First-principles data

## Ta4CoSi (I422)
PBEsol+DMFT results
largest long-lived d-shell local moment in the paramagnetic state: 0.139 μ_B
largest unscreened (instantaneous) d-shell local moment: 1.468 μ_B
quasi-particle mass in units of the bare band mass: 1.068

## ZrVGe (P4/nmm, #129)
PBEsol+DMFT results
largest long-lived d-shell local moment in the paramagnetic state: 0.166 μ_B
largest unscreened (instantaneous) d-shell local moment: 1.858 μ_B
quasi-particle mass in units of the bare band mass: 1.207

## MoWTe4 (Pmm2)
PBEsol+DMFT results
largest long-lived d-shell local moment in the paramagnetic state: 0.000 μ_B
largest unscreened (instantaneous) d-shell local moment: 1.779 μ_B

## Zr₂NbCo₂ (Immm, #71)
PBEsol+DMFT results
largest long-lived d-shell local moment in the paramagnetic state: 0.099 μ_B
largest unscreened (instantaneous) d-shell local moment: 1.741 μ_B
quasi-particle mass in units of the bare band mass: 1.129

## alpha-VIr
PBEsol+DMFT results
largest long-lived d-shell local moment in the paramagnetic state: 0.274 μ_B
largest unscreened (instantaneous) d-shell local moment: 1.840 μ_B
quasi-particle mass in units of the bare band mass: 1.334

## ZrMoS₄ (Cm, #8)
PBEsol+DMFT results
largest long-lived d-shell local moment in the paramagnetic state: 0.309 μ_B
largest unscreened (instantaneous) d-shell local moment: 1.770 μ_B
quasi-particle mass in units of the bare band mass: 1.135

## Ta2MoCB2 (Pm)
PBEsol+DMFT results
largest long-lived d-shell local moment in the paramagnetic state: 0.000 μ_B
largest unscreened (instantaneous) d-shell local moment: 1.721 μ_B
quasi-particle mass in units of the bare band mass: 1.029

## Ti4AlGeN2 (P-6m2)
PBEsol+DMFT results
largest long-lived d-shell local moment in the paramagnetic state: 0.070 μ_B
largest unscreened (instantaneous) d-shell local moment: 1.560 μ_B
quasi-particle mass in units of the bare band mass: 1.167

## NiGaAs (P4/nmm, #129)
PBEsol+DMFT results
largest long-lived d-shell local moment in the paramagnetic state: 0.055 μ_B
largest unscreened (instantaneous) d-shell local moment: 0.963 μ_B
quasi-particle mass in units of the bare band mass: 1.134

## GeTiO4 (Cc)
PBEsol+DMFT results
largest long-lived d-shell local moment in the paramagnetic state: 0.046 μ_B
largest unscreened (instantaneous) d-shell local moment: 1.203 μ_B

## cobalt phosphoselenide (P2₁3, #198)
PBEsol+DMFT results
largest long-lived d-shell local moment in the paramagnetic state: 0.000 μ_B
largest unscreened (instantaneous) d-shell local moment: 1.324 μ_B

## ordered Hf₀.₅Ti₀.₅Sn₂ (I422, #97)
PBEsol+DMFT results
largest long-lived d-shell local moment in the paramagnetic state: 0.255 μ_B
largest unscreened (instantaneous) d-shell local moment: 1.663 μ_B
quasi-particle mass in units of the bare band mass: 1.127